Simulation summary

formula  space group  theory  energy above the other structure by the RPA [meV per atom]
LaNbO₄  I4₁/amd  the RPA on two polymorphs (on r²SCAN's orbitals)  95